DFT results

crystal, space group, case, method, result, experiment
ordered Mg0.25Zn0.75Se, #121, -, r²SCAN, bulk modulus 61 GPa, -
NaLi2SF, I4/mcm, -, r2SCAN+rVV10, volume 13.4 Å³/atom, -
Bi2V4O13, Cmc21, -, r2SCAN+rVV10, calculated band gap 1.38 eV, -
RbSc4B6O2, #166, -, "r2SCAN+rVV10, with faces that a learned potential relaxed and DFT didn't", "formation energy of a 5 nm particle, from slabs that a learned potential relaxed and DFT didn't -1.404 eV per atom", -
Tl2Pt2O7, Fd-3m, "start: r²SCAN, carriers: both", "G₀W₀@r2SCAN, with spin-orbit coupling where it matters, averaged at 300 K, over all directions", mean electron mass by G0W0 0.48 mₑ; mean hole mass by G0W0 1.45 mₑ, -
Mg7Zn5O12, #123, -, r²SCAN, shear modulus 108 GPa; Young's modulus 269 GPa, -
indium mononitride, #160, -, r2SCAN+rVV10, density 6.91 g/cm³; energy above competing phases -121 meV/atom; cohesive energy 3.85 eV/atom, "InN (P63mc): cohesive energy 3.86 eV per atom (heats of formation); InN (wurtzite, P63mc): density 6.78 g/cm³"
BaPt4, #166, -, r²SCAN, shear modulus 60 GPa; Young's modulus 158 GPa, -
InSe2, #12, -, r²SCAN, electronic permittivity by r2SCAN 9.25, -
Mn3VN4, #221, "neutral Vac_N, μ_N at the N-rich limit", r²SCAN, defect formation energy 0.81 eV, -
diiron trioxide, #12, -, r2SCAN+U+rVV10, net moment 0.00 μB/atom, Fe2O3 (γ (maghemite)): saturation moment per atom 0.478 μB (0 K)
Ba2Ag2O5, #55, -, r²SCAN, shear modulus 46 GPa; Young's modulus 119 GPa, -
t-lanthanum orthovanadate, -, H_i, "the study of a defect (r2SCAN, against HSE06's band edges)", "defect's formation energy in mid-gap, under the growth that favours it 0.12 eV", -
magnesium germanium diphosphide, #122, -, HSE06+D3, calculated band gap 2.00 eV, "MgGeP2 (sphalerite, F-43m): band gap 2.0 eV"
TaNb38O40, #1, -, r²SCAN, bulk modulus 260 GPa, -
CrO(PO4), #85, (001) face, r²SCAN, ionization energy 7.69 eV, -